At the r2SCAN+rVV10 level, trisilylamine adsorbed on bare α-quartz SiO2(0001), closed by siloxane bridges (coverage 0.70 per nm², intact) shows a minimum non-bonding separation of adsorbate Si from surface O of 3.23 Å.
At the r2SCAN+rVV10 level, Si(nPr)Cl3 adsorbed on bare α-MoO3(010) (coverage 0.77 per nm², intact) shows a minimum non-bonding separation of adsorbate Si from surface O of 3.20 Å and a largest change in Si-Cl bond length on adsorption of 0.010 Å.
At the r2SCAN+rVV10 level, SiH3 adsorbed on hydroxylated α-Al2O3(0001), with 15.3 bridging OH per nm² (coverage 0.73 per nm², intact) shows a minimum non-bonding separation of adsorbate Si from surface O of 2.94 Å and a largest change in Si-H bond length on adsorption of 0.005 Å.